Simulation summary

Calculations on TiMnV₄Mo₂ in Pmmn with SevenNet-l3i5 (machine-learned potential) yield a volume of 14.0 Å³/atom.
Calculations on Sr2UNiO6 in Fm-3m with CHGNet 0.3.0 (machine-learned potential) yield a lowest optical phonon at the zone centre (negative if imaginary) of -161.2 cm⁻¹.
With r2SCAN meta-GGA, we obtain for CaIrGaSn in Cmc2₁ (P = 1.5 GPa) a density of states within about 0.2 eV of the Fermi level of 0.448 states/eV per atom.
Calculations on TaNbCo₄ in P3̄m1 (P3̄m1 ordering, 38% unlike pairs) with DFT (PBEsol) yield a density of states within about 0.4 eV of the Fermi level of 1.430 states/eV per atom, a spin polarisation near the Fermi level of -5.26 %, a largest spin moment on one atom of 0.385 μB and an energy relative to the P63mc order of -0.590 meV/atom.